Calculated properties

PBE predicts that ordered In0.5Al0.5N [#156] (-3% biaxial strain in the (0001) plane) has an atomic volume of 12.7 A^3/atom. PBE predicts that the Cu-Al-Bi compound Cu6AlBi [#25] has an atomic volume of 14.6 A^3/atom. MACE-MPA-0 (machine-learned potential) gives ordered InP0.5Sb0.5 [#115] an atomic volume of 31.2 A^3/atom. MS2 predicts that TiSiO4 [#13] (at 4 GPa) has an atomic volume of 9.8 A^3/atom.